Simulation summary

Crystal; Space group; System; Functional; Remark; γ_surf [J/m^2]
AlSbTeZn (112̄0); R3m, no. 160; thickness t = 4.3 Å; TM; doubtful: it includes the strain energy of another functional's geometry; 0.45
Mo₈Nb (1 1 0); I4/mmm, no. 139; thickness t = 13.3 Å; DFT-LDA; doubtful: it includes the strain energy of another functional's geometry; 3.35